aqueous [Au(C2HO4)(H2O)3]²⁺, square planar, singlet, ligand bound by 1 carboxyl O, protonated at carboxyl O; ligand, in any protonation state: oxalate | ωB97M-V/SMD//B3LYP-D4 with no outer waters | IAO partial charge of Au: 1.59 e | total IAO charge on the oxalate ligand: -0.44 e | mean IAO partial charge on the H₂O ligands: 0.28 e | most positive H atomic charge (IAO): 0.478 e